Simulation summary

amorphous SrTiO3, reaction Ti-O + HF → Ti-F + H-O of one molecule with one Ti-O bond, at one 1.8 Å bond picked as typical, with the attacked Ti bonded to 4 O, and the leaving O to 1 Ti and 4 Sr at angles of 83°, 86°, 106° and 120° to the bond, in the product by r2SCAN+rVV10 (remark: a learned potential made the glass; other bonds change too; the molecule falls apart with no barrier; the attacked bond doesn't fully break) → distance between the attacked Ti and the leaving O 2.02 angstrom, Ti–F distance (attacked atom to the molecule's F) 2.03 angstrom, distance between the F of the molecule and the transferred H 3.49 angstrom, distance d(O–H) between the leaving and transferred atoms 0.98 angstrom